Simulation summary

aqueous cleavage of the Si-N bond of Si(OPO(OH)2)(OH)2-NHSiH3 (a cluster model of nitride in phosphoric acid) by water (helped by NH3), associative pathway, 3 additional explicit waters, etchant concentration 1 mol/L by B3LYP-D4/C-PCM (remark: this method missed its lab check; ωB97M-V's Si-N barriers are far below those from measured etch rates) → Gibbs free energy at 25 °C of the upper point relative to the lower point (points taken from the ωB97M-V barrier) 63.6 kJ/mol
antipolar orthorhombic (Pbca) ZrO2 co-doped with 6.25 cat.% La and 6.25 cat.% Nb, epitaxially strained to the (001) plane of the polar phase at +2% biaxial strain, in its own lowest-energy orientation, single Zr28La2Nb2O64 SQS by r2SCAN+rVV10 → mean net Bader charge of La 2.16 e, mean net Bader charge of Zr 2.69 e, mean net Bader charge of Nb 2.87 e, mean net Bader charge of O -1.33 e
Mo (molybdenum) in Im-3m, cubic, Zn randomly substituted for Mo, mean over directions with stationary atoms, 12.0 defects for every 100 sites of the host lattice by PBEsol + Kubo-Greenwood → residual resistivity ρ0 67.5 μΩ-cm, ρ_res/c (c = defect concentration) 5.6 μΩ cm per % of sites
bimolecular oxidative-addition reaction between Ru(PF3)4(g) and H2(g) producing RuH2(PF3)4(g) by PBE0-D3(BJ)//ωB97X-D3(BJ) (remark: the same calculation in ωB97M-V missed its lab check on transition metals' reaction enthalpies) → enthalpy change of the reaction at 298 K -164.7 kJ/mol